crystal	symmetry	case	functional	remark	result
monoclinic Ga2B2AsBi3	C2, #5	-	r2SCAN	-	lowest zone-center optical phonon frequency (negative if imaginary) 55.81 1/cm
monoclinic Pt5Ir	C2/m, #12	-	AM05	doubtful: it includes the strain energy of another functional's geometry	E_form 0.04 eV atom⁻¹
MnO	Cmc21	-	HSEsol	doubtful: it relaxed to a cell whose proportions differ from the given one's by over 8%	magnetization M 0.00 μ_B/atom
Z phase (CrNbN)	-	-2% [001] uniaxial strain	MACE-MPA-0 (machine-learned potential)	without LO-TO splitting	maximum zone-center phonon frequency (no LO-TO splitting) 531 1/cm